Q: What does DFT-PBE give for the Ba-Sr-Pb compound BaSrPb₆ (space group Fm3̄m, cubic) (remark: doubtful: the cell and its end members may not have kept one structure)?
A: The excess enthalpy over a mechanical mixture of Pm3̄m SrPb₃ and Pm3̄m BaPb₃ is 5.171 meV/atom.